Y2RuO6 (space group #19) / r2SCAN / maximum local magnetic moment: 1.03 Bohr magnetons / saturation magnetic polarisation Js: 0.20 T / energy of the lowest non-ferromagnetic order relative to the ferromagnetic state: 4 meV per magnetic atom
Sc4Fe2NiBe (space group #166) / r2SCAN / enthalpy of formation: -0.13 eV atom⁻¹
Ta2MoS8 (space group Pban) / HSE06 / calculated E_gap: 1.06 eV
MoSe3 (space group #2), no spin / r²SCAN+rVV10 / enthalpy of formation: -0.32 eV atom⁻¹
BiRuTcO6 (space group #146) / r2SCAN / cell volume per atom: 12.6 A^3/atom
Ti5VCrBi (space group #25) / PBEsol / shear modulus of elasticity: 37 GPa / E: 101 GPa
Na2Mn2GaTe5 (space group #5), (201) facet / r2SCAN / workfunction: 5.28 eV
ZrTi3CrMn3Fe4 (space group #160), (10-17) facet / r2SCAN / E_surf: 2.40 J/m^2